Calculated properties

Formula & Symmetry & Method & Remark & Mixing energy relative to MgScGaO₄ and MgScAlO₄ in the R3m structure [meV atom⁻¹] \\
\hline
Mg2Sc2AlGaO8 & Pm & r2SCAN+rVV10 & doubtful: it includes the strain energy of another functional's geometry & -0.700 \\